* Pca2₁ ZrO₂ with 3.12% Sr on cation sites, compensated by vacancies on 1.56% of O sites, clamped to the polar phase's (001) plane at -1% biaxial strain, in its own lowest orientation, one quasi-random Zr31SrO63 cell: LDA (remark: not checked against measurements) total energy relative to the ferroelectric orthorhombic (Pca2_1) film 0.0 meV per formula unit
* Ge interstitial in a-WN, relaxed from the largest voids, mean over sites: r²SCAN (remark: this method missed its lab check; a learned potential made the glass; some hops end in hardly any well; single hops understate the barrier to diffusion) minimum single-hop barrier 1.71 eV, formation energy of the saddle-point configuration of the lowest-barrier hop, with μ_Ge = E(bulk Ge) 3.01 eV
* amorphous Al₂O₃/amorphous In₃GaZn₂O₈ heterostructure, Zn atom (bonded to 4 O at 1.93 to 2.01 Å; 7.3 Å into the amorphous In3GaZn2O8 from the interface) in a stack: HSE06 (remark: one small model of the interface) IAO partial charge on Zn in the ground state 1.51 e
* SiI adsorbed on Si-terminated Mo5Si3(110): RPBE//rev-vdW-DF2 (remark: the same calculation in rev-vdW-DF2 missed its lab check) E_form (ref. SiH₄(g), HI(g), H₂(g)) -1.02 eV
* AlN(10-10), with one NH2 on each top Al and one H on each top N, after adsorbing 4.3 HCl per nm², 0.93 nm² cell: rev-vdW-DF2//r2SCAN+rVV10 vacuum level shift relative to the unmodified surface, referenced to the electrostatic potential deep in the slab 2.90 eV
* a-MoO₃ with 4.1 OH/nm² (Mo native oxide model), reaction [C2H5O]* + MoCl5 → Cl* + [C2H5O]MoCl4 at a full inhibitor layer of ethanol (bound by EtOH + OH* → C2H5O* + H2O; 3.4 per nm²), 1.46 nm² cell: r2SCAN+rVV10 (remark: not checked against measurements; from a constrained structure, not a true saddle; one patch of a glass that a learned potential made; the products lie above the transition state) ETS relative to the separated reactants -0.87 eV
* CHCHC* on CN-precovered Rh(111), 2.0 CN nm⁻², 1.01 nm² cell: rev-vdW-DF2 (remark: this method missed its lab check on clean surfaces) E_f (vs. CH₄(g), H₂(g)) 3.11 eV, E_ads − E_ads(clean surface), positive if weaker 0.00 eV
* gas-phase dissociation SiMe(OMe)3⁺ → SiMe(OMe)2 + OCH3⁺ (rearranged): ωB97M-V//ωB97X-D3(BJ) (remark: not checked against measurements) dissociation energy (T = 0 K) 2.95 eV
* cluster of 3 iridium atoms on adsorbate-free CoSi₂(111) whose surface is a Si-Co-Si trilayer, lowest form found, including any reaction with the surface: r2SCAN+rVV10 (remark: it reacts with the surface, and a lower structure may well be missing) d_min(Ir-Ir) in the cluster 2.74 Å, shortest bond length to surface Si 2.25 Å, qB(cluster) -3.29 e, cluster net spin magnetic moment from Hirshfeld analysis 0.3 Bohr magnetons, metal–support adhesion energy of the whole cluster, with the free cluster held in its adsorbed shape (positive if bound) 18.11 eV
* α-cristobalite SiO₂(101) slab terminated by 4.9 single Si–OH groups per nm² of surface, etch step (*O)3TiF + HF(g) + H2O(g) → (*O)2TiF2···*OH + H2O(g) (HF adding across the Ti-O back bond, with H2O as the proton's relay; Ti in place of the reacting Si atom), 1.63 nm² cell: transition-state theory on r2SCAN+rVV10 (remark: this method missed its lab check on barriers; a lower adsorbed state, with the proton already passed, may exist; the products lie above the transition state) log10(k/s⁻¹) for barrier crossing from the adsorbed state at 25 °C 9.2, log10(k/s⁻¹) for barrier crossing from the adsorbed state at 250 °C 10.6, log10(k/s⁻¹) for barrier crossing from the adsorbed state at 600 °C 11.3
* the reaction NiCp(NO)* → Ni(Cp)* + NO* on Ni/Si-terminated NiSi(010) (axes b < a < c): rev-vdW-DF2 (remark: this method missed its lab check) ETS − EIS, with the adsorbed reactant as initial state 0.29 eV, energy of the activated complex relative to the reactant in the gas phase -2.54 eV
* Si(100)-(2×1):H with one H per dimer atom, TiBr4 adsorbed, 1.18 nm² cell: transition-state theory on HSE06-D3(BJ)//r2SCAN+rVV10 (remark: not checked against measurements) log10 of the rate coefficient for molecular desorption in s⁻¹ at 150 °C 10.2, log10 of the rate coefficient for molecular desorption in s⁻¹ at 250 °C 11.4, log10 of the rate coefficient for molecular desorption in s⁻¹ at 350 °C 12.3, log10 of the rate coefficient for molecular desorption in s⁻¹ at 450 °C 12.8
* an O vacancy in amorphous In-Ga oxide (In:Ga = 1:2), 180-atom sample no. 1: r2SCAN + transition-state theory (remark: a learned potential made the glass; not checked against measurements; a lower path may be missing) effective activation energy of defect diffusion, charge state +2, 100 to 400 °C 1.16 eV, log10 of the diffusion prefactor in cm²/s (charge +2, 100 to 400 °C) -0.4
* clean NiAl(110) slab, surface Ni atom (bonded to 6 Al and 4 Ni, and to N of the adsorbate; level with the adsorbate-free surface's top heavy atom) beside intact adsorbed NH2, coverage 1.08 per nm²: PBEsol ΔSCF on r2SCAN+rVV10 geometries (remark: its lab check passed, but had no case like this) binding energy Eb of the nickel 2p3/2 level with respect to the Fermi energy after calibration to one experimental line 852.52 eV, nickel 2p3/2 core-electron binding energy shift (ΔCEBE) from the same level in the substrate -0.35 eV
* amorphous In-Ga-Zn oxide (In:Ga:Zn = 2:1:1), Zn atom (bonded to 5 O; 3.24 Å from the defect) at an O vacancy (charge +2; the missing O was bonded to 2 In and 2 Ga; nearest metals In at 2.2 Å, In at 2.5 Å, Ga at 2.5 Å, Ga at 2.6 Å and In at 3.0 Å): LAK on r2SCAN geometries (remark: such values missed their lab check; a learned potential made the glass; includes a lasting rearrangement of the glass) ⁶⁷Zn NMR quadrupolar coupling parameter C_Q 19.9 MHz
* reduction [TeO(OH)₅]⁻ + 2 H⁺ + 2 e⁻ → [TeO₂(OH)]⁻ + 3 H₂O in aqueous solution: ωB97M-V/SMD//B3LYP-D4 with no outer waters (remark: this method missed its lab check; the method's mean absolute error on like measurements is 0.49 V) E°_red (vs. SHE) 1.03 V
* Zn(C₂H₅)F(a) → Zn(C₂H₅)(a) + F(a) on the W(110) facet: harmonic transition-state theory on r2SCAN+rVV10//rev-vdW-DF2 (remark: the same calculation in rev-vdW-DF2 missed its lab check on barriers; an adsorbate has partly split; no saddle, as the path falls straight to the products) log10 of the forward rate constant in s⁻¹ at 200 °C 12.2, log10 of the forward rate constant in s⁻¹ at 300 °C 12.2, log10 of the forward rate constant in s⁻¹ at 400 °C 12.2
* hydroxylated monoclinic HfO2(-111), with 2.3 terminal OH and 2.3 bridging OH per nm², Cl atom (in Cl4Mo; bonded to Mo, and to Hf of the surface; Cl-Mo 2.50 Å, Cl-surface Hf 2.68 Å; one of 2 alike) of the adsorbed product of the step O-H* + MoCl5 → O-MoCl4* + HCl, coverage 0.76 per nm²: r2SCAN ΔSCF on r2SCAN+rVV10 geometries (remark: its lab check passed, but had no case like this; the product may have lower forms) Cl 2p3/2 binding energy (referenced to the vacuum level of the adsorbate-free surface, calibrated to one measured line) 203.71 eV
* gaseous IrMeF3, name: trifluoro(methyl)iridium: B2GP-PLYP-D3(BJ)//ωB97X-D3(BJ) (remark: not checked against measurements) vertical detachment energy (VDE) of the anion 4.17 eV
* regular Hf-O bond near the interface of amorphous HfO2 on monolayer MoS2, 2.1 Å into the amorphous HfO2 from interface 1, total charge 0, reaction: Hf-O + H2 → Hf-H + H-O: RPBE + transition-state theory with a kT/h prefactor (remark: one path at one site in one model; not checked against measurements) order of magnitude, log10(k/s⁻¹), of the forward rate with zero-point vibrational energy correction at 125 °C 7.1, order of magnitude, log10(k/s⁻¹), of the forward rate with zero-point vibrational energy correction at 400 °C 9.7
* elementary step *HI → *H + *I on the Si-terminated tetragonal WSi₂(112) surface: RPBE//rev-vdW-DF2 (remark: not checked against measurements) ΔE of reaction with adsorbates at infinite separation -1.87 eV
* solid Ga2(C4H10N2O2)(iPr)4 (C4H10N2O2 has SMILES CN([O-])CCN(C)[O-]), molecular crystal, space group P-1, 2 formula units per primitive cell: rev-vdW-DF2 (remark: this method missed its lab check on differences between like compounds; this functional's sublimation energies depend on the pseudopotentials) ΔE_sub (static, no vibrations) 133.1 kJ mol⁻¹, sublimation enthalpy at 298 K, estimated as the static lattice energy magnitude minus 2RT 128.2 kJ mol⁻¹, ΔE (crystal → unrelaxed gas-phase molecules) 137.5 kJ mol⁻¹, intramolecular energy change on going from the crystal conformation to the relaxed gas-phase conformation -4.3 kJ mol⁻¹
* reaction SiH(OSiH₃)₂-SiH₃ + HF₂⁻ (Si-Si cleavage, aqueous, Si native oxide cluster model), 3 further explicit waters, etchant at 1 mol/L, associative path: PBE0-D3(BJ)/SMD//B3LYP-D4 (remark: this method missed its lab check; the change with temperature is unreliable; rough, as its top isn't a saddle) common logarithm of the transition-state theory (TST) rate per bond per second in 1 molar etchant at 80 °C 1.5
* amorphous InGaZnO_x (In/Ga/Zn molar ratio 1/4/1), O atom (bonded to 3 Ga and 1 Zn; 2.77 Å from the defect) at an O vacancy holding one H (charge -1; as H on metal; the missing O was bonded to 1 In and 2 Ga; nearest metals Ga at 1.5 Å, In at 1.6 Å, Ga at 2.3 Å, Ga at 3.3 Å and Zn at 3.6 Å): r²SCAN (remark: such values missed their lab check; a learned potential made the glass; metals trap two of the electrons, and in HSE06 such forms are almost never as stable as charge +1) ¹⁷O quadrupolar coupling constant C_Q -3.35 MHz, quadrupole asymmetry parameter η 0.79
* PtSi (Pnma, #62), C interstitial defect (Cᵢ): RPBE + defect scattering theory (remark: not checked against measurements; the crystal distorts easily, so it may depend on the cell; a host atom left its site as it relaxed; may depend on the cell's size) direction-averaged residual resistivity per atomic percent in the dilute limit 55.0 μΩ cm per at.%
* O dangling bond backed by one Al near the amorphous Al₂O₃/monolayer MoS₂ interface, 0.3 Å into the amorphous Al2O3 from interface 2, Fermi level at the VBM of monolayer MoS2, against H2 molecules: HISS (remark: one site in one model; includes a wider rearrangement of the stack; not converged with the cell's size; not checked against measurements) formation energy relative to the H-passivated site (q = +1) 0.85 eV
* amorphous Si₃N₄ surface with 4.3 NH₂ nm⁻² and 4.3 NH nm⁻², dichlorodimethylsilane adsorbed, 1.16 nm² cell: optB88-vdW//r2SCAN+rVV10 (remark: not checked against measurements; one patch of a glass that a learned potential made; the slab has a lower form) E_ads of the molecule (negative = bound) -0.68 eV
* gaseous LaCl3(PH3), name: trichloro(phosphine)lanthanum: ωB97M-V//ωB97X-D3(BJ) (remark: not checked against measurements) vertical ionisation energy (VIE) 10.84 eV, adiabatic ionization potential 9.30 eV, EA_vert 0.39 eV, adiabatic electron affinity (EA_a) 0.96 eV, vertical detachment energy (VDE) of the anion 1.27 eV
* the aqueous cleavage of the Si-N bond of SiF3-N(SiH3)2 (a cluster model of silicon nitride) by acid hydrolysis with H3O⁺, 3 further explicit waters, etchant at 1 mol/L, an alternative to the lowest path found, associative path: DLPNO-CCSD(T)/CBS//B3LYP-D4 plus ωB97M-V/SMD solvation (remark: this method missed its lab check; ωB97M-V's Si-N barriers are far below those from measured etch rates) overall free-energy barrier ΔG‡ (25 °C, largest climb from the reactants or any earlier minimum) 84.5 kJ mol⁻¹
* 2H-MoTe2 (P63/mmc), interstitial C: r2SCAN+rVV10 carbon Bader net charge at a total defect charge of +2 -0.98 e, carbon Bader net charge at a total defect charge of +1 -0.94 e, carbon Bader net charge at a total defect charge of 0 -0.91 e
* AlF₃* → AlF₂* + F* on Al/Ir-terminated IrAl(110): r2SCAN+rVV10//rev-vdW-DF2 (remark: this method puts whole depositions too far uphill) ΔE of reaction with adsorbates at infinite separation 0.79 eV
* SnNaS₂ (R3̄m, #166), r2SCAN structure: r²SCAN (remark: the lattice has imaginary phonons at 295 K in one or more functionals) specific Sharvin conductance, (0001) plane 0.255 ×10¹⁵ S/m², specific Sharvin conductance, (101̄0) plane 0.416 ×10¹⁵ S/m², specific Sharvin conductance, (112̄0) plane 0.419 ×10¹⁵ S/m², specific Sharvin conductance, (101̄1) plane 0.409 ×10¹⁵ S/m²